- V2Ru3Ge2 (space group R3m), (11-20) surface, 10.4 Å film: HISS VBM depth below vacuum 4.69 eV
- Cs₃H₂F (space group I4/mmm, tetragonal), (100) slab, d_slab = 10.8 Å: rSCAN VBM depth below vacuum 2.97 eV
- LiCl, (110) film, about 12 Å thick, with Ag for the outermost Li: r2SCAN VBM depth below vacuum 6.07 eV
- Bi₂CdBa₂ (space group Cmc2₁, orthorhombic), (100) slab, d_slab = 10.0 Å: HSE06 VBM depth below vacuum 3.77 eV
- Zn₂SeTe (space group I4̄2d, tetragonal), (110) slab, d_slab = 14.5 Å: WC VBM depth below vacuum 5.41 eV
- CdSrBaAs₂ (space group Cmc2₁, orthorhombic), (100) slab, d_slab = 6.7 Å: r²SCAN+D3(BJ)-ATM VBM depth below vacuum 3.73 eV
- W₂ZrO₈ (space group P3̄m1, trigonal), nanosheet, 1 layer thick: HSE06+D3(BJ) VBM depth below vacuum 10.10 eV
- AlInAsSb (space group R3m, rhombohedral), (112̄0) slab, d_slab = 8.6 Å: PBEsol VBM depth below vacuum 4.89 eV
- TiSiO₄ (space group P4̄2₁m, tetragonal), (100) slab, d_slab = 10.9 Å: HSE12 VBM depth below vacuum 9.16 eV
- Ag₂Cr₂SbS₆ (space group C2/m, monoclinic), (010) slab, d_slab = 5.4 Å: TM VBM depth below vacuum 5.20 eV
- In₅NP₃As (space group R3m, rhombohedral), (112̄0) slab, d_slab = 6.1 Å: WC VBM depth below vacuum 4.89 eV
- ZnPbTe₂ (space group R3m, rhombohedral), nanosheet, 2-layer: sX-LDA (remark: doubtful) VBM depth below vacuum 5.69 eV
- Sn₂Pb₃S₅ (space group C2/m, monoclinic), (010) slab, d_slab = 8.2 Å: HSE06 VBM depth below vacuum 4.75 eV
- Rb₂O, (101̄0) thin film, about 14 Å thick, with cesium in place of the outermost rubidium: HSE06 VBM depth below vacuum 2.35 eV
- Sr2Cu2CoO2S2 (space group I4/mmm), (100) surface, 7.6 Å film: HSE06 (remark: doubtful) VBM depth below vacuum 3.96 eV
- AuBa₂N (space group R3̄m, rhombohedral), (112̄0) slab, d_slab = 18.0 Å: HSE06 VBM depth below vacuum 2.95 eV
- Cd3Hg2STe4 (space group R3m), (11-20) surface, 9.0 Å film: HSE06 VBM depth below vacuum 5.70 eV
- Ge₂O₃ (space group R3̄, rhombohedral), nanosheet, 1 layer thick: rev-vdW-DF2 VBM depth below vacuum 6.10 eV
- AlIn₄Sb₅ (space group I4̄m2, tetragonal), (100) slab, d_slab = 4.6 Å: BEEF-vdW VBM depth below vacuum 5.01 eV
- YGaI4 (space group C2/m), sheet, 1 layer: LDA VBM depth below vacuum 5.62 eV
- Cd₄SSe₂Te (space group I4̄2m, tetragonal), (100) slab, d_slab = 9.2 Å: r2SCAN (remark: doubtful: the cell's symmetry or starting geometry may have kept it from a lower structure) VBM depth below vacuum 4.79 eV
- ZnCdSe₂ (space group R3m, rhombohedral), (112̄0) slab, d_slab = 8.3 Å: HSE06 VBM depth below vacuum 6.34 eV
- RhKSe₂ (space group R3m, rhombohedral), (112̄0) slab, d_slab = 9.6 Å: LDA VBM depth below vacuum 3.78 eV
- Sr₃NaSb₂H (space group Immm, orthorhombic), (010) slab, d_slab = 12.2 Å: BEEF-vdW VBM depth below vacuum 2.81 eV